Calculated properties

SrCu2P4 (I4/mmm); DFT (r2SCAN); E_form -0.46 eV/atom
Pb₄CdSTe₄ (R3m); DFT (PBEsol); elastic Debye temperature θD 170.3 K
CsRbCa2Sb2 (P4mm); hybrid DFT (HSE06); computed electronic band gap 2.14 eV
La₃Y₃InGa₂Ge₃ (C2), (001) biaxial strain, ε = +1.5%; HISS; atomic volume 26.8 Å³/atom